First-principles data

Q: What does PBEsol give for hcp Au [P63/mmc]?
A: The density of states N(E) averaged over approximately EF ± 0.2 eV is 0.301 states/eV per atom and the Fermi velocity averaged over the Fermi surface is 12.87 10⁵ m/s.

Task: estimate the PBE+D3(BJ) result for V_{F}[0] in cubic F6K2Si [Fm-3m, cubic] (simulation box of 36 atoms).
Answer: M_tot per cell 1 Bohr magnetons and highest spin moment of any atom 0.093 Bohr magnetons

Task: estimate the HSE06@PBE result for the CsCl-type CsI (110) surface [Pm-3m, cubic] (t_film = 16.5 Å).
Answer: electron affinity (EA) 1.4 eV
Experiment gives CsI (Pm-3m) an electron affinity of 0.1 eV.

Task: estimate the AM05 result for the (10-10) surface of NiAs-type MgTe [P63/mmc] (7.3 Å film).
Answer: electron affinity (EA) 4.0 eV

Task: estimate the PBE result for the Al2IrPt (110) surface [P4/mmm, tetragonal] (t_film = 6.1 Å).
Answer: mean nearest-neighbor separation 2.618 Å, film thickness (nucleus to nucleus) 4.265 Å and minimum interatomic distance 2.574 Å

Q: What does PBE+D3(BJ) give for a sheet of ordered SnS1.5Se0.5 [C2/m, monoclinic] (2-layer)?
A: The computed smallest direct gap is 0.892 eV.

Task: estimate the HSE06@PBE result for ordered In0.5Ga0.5O [R3m, rhombohedral].
Answer: computed VBM–CBM gap 0.6 eV

Q: What does r2SCAN+rVV10 give for Co_{Al}[0] (next to 6 Co and 2 Ni) in Al3Co2Ni [P-3m1, trigonal] (simulation box of 36 atoms) (remark: doubtful)?
A: The M_tot per cell is 13.05 Bohr magnetons.

Task: estimate the r2SCAN result for TiPdSi2 [P21/m].
Answer: density of states N(E) averaged over approximately EF ± 0.2 eV 0.290 states/eV per atom

Q: What does revPBE give for CaCuPt4 [Cmmm, orthorhombic]?
A: The ΔHf is -0.5 eV atom⁻¹.

Q: What does PBE give for V_{Hf}[0] (next to 3 C and 3 N) in C3Hf4N3Zr2 [Cm, monoclinic] (simulation box of 24 atoms)?
A: The density of states N(E) averaged over approximately EF ± 0.4 eV is 0.160 states/eV per atom.

Task: estimate the vdW-DF-C09 result for the (11-20) surface of LaAl2Ge2 [P-3m1] (6.5 Å film).
Answer: surface energy σ 1.1 J/m²